Computed values

RPBE at r2SCAN's lattice run on w-aluminum nitride, boron–hafnium complex (BAl–HfAl), charge +1, C1 symmetry, local vibrational mode: the highest of 2, mainly a stretch of N-B, in a phonon gap (remark: its lab check passed, but had no case like this) finished: harmonic vibrational frequency = 620 cm-1
rev-vdW-DF2 run on SiO2(101) (α-cristobalite, 4.9 single silanols/nm²), band of the Ru-O stretch of OH bonded to Ru (mixed with the Ru-O stretch of O bonded to Ru and Si; one mode per cell) at the reacting site after the step O-Ru(C5H5)* + H2O + H2O → O-Ru(OH)* + CpH + H2O (earlier: RuCp2 binds at O-H and loses Cp as CpH), simulation cell of 1.6 nm² (remark: such values missed their lab check in r2SCAN+rVV10; the product may have lower forms; less sure, as it couples to atoms that were held) finished: harmonic frequency = 604 cm-1